| formula | space group | system | theory | result |
|---|---|---|---|---|
| PdZr₈ | I4/mmm, tetragonal | cell parameters taken from Ta₈Pd | DFT-PBEsol | lowest ω_opt(Γ) (< 0 if imaginary) 54.59 cm-1 |
| AlCaBa₂ | P4/mmm, tetragonal | cell parameters taken from Sr₂CaAl | OFR2 | theoretical bandgap energy 0.0 eV |